Calculated properties

formula & space group & case & method & result \\
\hline
cubic antiperovskite Ni$_{3}$GaN & - & (111) slab, spin polarisation off & r²SCAN & E$_{vac}$ − E$_{F}$ 5.3 eV \\
Ag1 Al6 Li1 & No. 225 & - & r²SCAN & theoretical density 3.54 g/cc; energy relative to competing phases 78 meV atom⁻¹; cohesive energy 3.26 eV per atom; density of states at the Fermi level 0.28 per eV per atom \\
Mg1 S3 Te1 Zn3 & No. 31 & - & HSE06 & calculated band-gap energy 3.4 eV \\
Ba4 Ge5 O22 Ti4 & No. 12 & vanadium replacing Ge & the study of a defect (r2SCAN, against HSE06's band edges, with one trapped carrier's self-interaction removed) & defect formation enthalpy at mid-gap E$_{F}$ under the growth conditions most favourable to the defect -0.69 eV \\